Ti2HfBa3O9 in P4/mmm, tetragonal, +2.25% shear, axes [100] and [001]
functional: DFT-PBEsol
computed smallest direct gap: 1.844 eV

TiSnBa2O6 in Fm-3m, cubic, under biaxial strain of +2% in the (001) plane
functional: rigid-ion Morse (force field)
volume: 13.7 Å³ per atom